Computed values

| Compound | Case | Theory | Remark | Result |
|---|---|---|---|---|
| amorphous InGaZnO4 | O atom (bonded to 1 In, 1 Ga and 1 Zn; 3.77 Å from the defect) at an O vacancy (charge 0; the missing O was bonded to 1 In, 2 Ga and 1 Zn; nearest metals In at 1.6 Å, Zn at 2.0 Å, Ga at 2.3 Å, Ga at 2.5 Å and Ga at 2.8 Å) | LAK on r²SCAN geometries | such values missed their lab check; a learned potential made the glass; the sign means little, as η is near 1 | ¹⁷O QCC (C_Q) -4.16 MHz |
| amorphous In-Ga-Zn oxide (In:Ga:Zn = 1:1:2) | Zn atom (neighbours O at 2.03, 2.08, 2.18 and 2.20 Å; H at 1.68 Å; nearest metal Zn at 2.94 Å; 1.68 Å from the defect) at interstitial H (charge -1; as H on metal; nearest metals Zn at 1.7 Å, In at 2.1 Å, Zn at 2.3 Å, Ga at 2.6 Å and In at 3.2 Å) | HSE06 on r²SCAN geometries | such values missed their lab check; a learned potential made the glass; usually not the lowest form at this charge | ⁶⁷Zn quadrupolar coupling constant C_Q 5.9 MHz; electric-field-gradient (EFG) asymmetry η 0.41 |
| SiHBr3 adsorbed on the Si-terminated (10-11) surface of hexagonal MoSi2 | - | optB88-vdW//rev-vdW-DF2 | the same calculation in rev-vdW-DF2 missed its lab check on binding energies | adsorption free energy in the harmonic approximation at 200 °C and 10 Pa 0.66 eV; adsorption free energy in the harmonic approximation at 300 °C and 10 Pa 0.91 eV; adsorption free energy in the harmonic approximation at 400 °C and 10 Pa 1.16 eV |
| (0001) face of ruthenium with 25% of its hcp hollows filled by oxygen in a 2×2 superstructure | O atom (bonded to N) of intact adsorbed N2O, θ = 0.99 nm⁻² | PBEsol ΔSCF on r²SCAN+rVV10 geometries | not checked against measurements; at best metastable, as a reacted form is lower | O 1s BE shift (after adding the work function of the surface without adsorbates, reference: O attached to N in N2O vapor) -3.13 eV |